r2SCAN predicts that a N substitutional on C in tetragonal yttrium dicarbide (1 in every 16 substituted) has a substitutional energy of -1.0 eV. HSE06 predicts that the (001) Co1 Pd1 Y4 surface in C2/c, No. 15 (slab thickness = 7.6 Å) has a density of states N(E) averaged over approximately E_F ± 0.2 eV of 0.694 states/eV per atom.